First-principles data

the reaction Al(C2H5)(EtCp)* → Al(EtCp)* + C2H5* on Al/Ni-terminated NiAl(110) was studied in rev-vdW-DF2 (remark: this method puts whole depositions too far uphill), where its reaction energy (each species adsorbed separately) equals -0.10 eV.

Within r2SCAN+rVV10, the reaction N-H* + N-SiH2(NHtBu)* → (N)2SiH2* + tBuNH2 (later ligand exchange; following N-H* + SiH2(NHtBu)2 → N-SiH2(NHtBu)* + tBuNH2; the grafted Si is bonded to one NH of the surface) on β-Si3N4(0001) terminated with 6.0 NH2 and 6.0 NH groups per nm² (1.50 nm² cell) (remark: not checked against measurements) is found to have a reaction energy (to the separated products) of 0.66 eV, a reaction energy (to the adsorbed products, before desorption) of 0.35 eV and a desorption energy of the gaseous product of 0.30 eV.

The reaction O-H* + Hf(MeCp)2Me(OMe) → O-Hf(MeCp)2(OMe)* + CH4 (Hf(MeCp)2Me(OMe) = methoxo(methyl)bis(methylcyclopentadienyl)hafnium) at a full inhibitor layer of acetic acid (bound by AcOH + OH* → C2H3O2* + H2O; 3.4 per nm²) on amorphous SiO2 with 4.1 OH/nm² (1.45 nm² cell) was studied in HSE06-D3(BJ)//r2SCAN+rVV10 (remark: not checked against measurements; a spectator ligand has slipped on or left its metal; one patch of a glass that a learned potential made; the slab has a lower form), where its reaction energy (from the separated reactants to the adsorbed products) equals -0.84 eV and its reaction energy (from the separated reactants to the separated products) equals -0.66 eV.

Within r2SCAN+rVV10//rev-vdW-DF2, the reaction chd* → cyclo[CH2CHCHCHCHCH]* + H* on Si-terminated Mo5Si3(110) (chd: 1,3-cyclohexadiene) (remark: not checked against measurements) is found to have a reaction energy (each species adsorbed separately) of 0.19 eV.